Formula  Symmetry  System  Theory  Remark  E_form [eV]
zinc-blende BeSe  F4̄3m  neutral interstitial Li, 32-atom supercell, Be-rich conditions  PBEsol  doubtful  1.49
Nb₄AsP₃  C2  neutral P vacancy (site 1 of 2), 32 atoms per supercell, pure elements as reference  MACE-MPA-0 (machine-learned potential)  -  3.43
half-Heusler TiPtSn  -  neutral Pt-on-Sn antisite defect, 24 atoms per supercell, pure elements as reference  PBEsol  -  2.51
Ta₃Nb₂C₅  C2/m  neutral Ta-on-Nb antisite defect, 30 atoms per supercell, pure elements as reference  SevenNet-0 (machine-learned potential)  -  -0.21
KCu4Se3  P4/mmm  neutral N interstitial, 32-atom cell, from the pure elements  r²SCAN  -  2.11
NiSi₂  Fm3̄m  neutral interstitial N, 24-atom supercell, Si-rich conditions  PBE  -  1.74
Ba₃N  P3̄1m  neutral N vacancy, 24-atom supercell, Ba-rich conditions  r2SCAN+D4  doubtful: it includes the strain energy of another functional's geometry  0.53
Hf₂ZrTi₂N₅  C2/m  neutral N vacancy (next to 2 Hf, 2 Ti and 2 Zr), 30 atoms per supercell, pure elements as reference  PET-MAD-S 1.6 (machine-learned potential)  -  3.06
GaAl5N6  Cm  neutral Al interstitial, 36-atom cell, from the pure elements  PW91  doubtful: it includes the strain energy of another functional's geometry  8.34
InGaSeTe  P3m1  neutral Ga vacancy (next to 1 Ga and 3 Se), 32 atoms per supercell, pure elements as reference  PBE+D3(BJ)  -  2.08
WSe₂  P6₃/mmc  neutral Se vacancy, Se-rich chemical potentials, 24 atoms per supercell, biaxial ε∥ = -4.5% in (0001)  PET-OMat-S+D3(BJ) (machine-learned potential)  -  2.75
CoAl₅  P2/m  neutral Al vacancy (next to 8 Al and 4 Co), 36-atom supercell, Al-rich conditions  PBEsol  -  0.73
Ge₅Si  Cm  neutral interstitial Li, in-plane biaxial strain of +1.5%, (112̄0) orientation (pseudocubic {110}), 24-atom simulation cell, Ge-rich growth conditions  PET-OMat-S (machine-learned potential)  -  -0.13
TaNbO₅  Pm  neutral O vacancy (site 1 of 5), 28 atoms per supercell, pure elements as reference  MACE-MPA-0 (machine-learned potential)  doubtful  4.22
InGaAsSb  Pm  neutral Sb vacancy (next to 1 Ga and 3 In), 32-atom cell, from the pure elements  PET-MAD-S 1.6 (machine-learned potential)  -  1.65
MgZnSiO₄  Imma  neutral Mg vacancy, 28 atoms per supercell, pure elements as reference  PBE+D3  doubtful: it includes the strain energy of another functional's geometry  8.42